Calculated properties

Li2GeO3 in Cmc21 was studied in revPBE, where its incompressibility equals 61 GPa.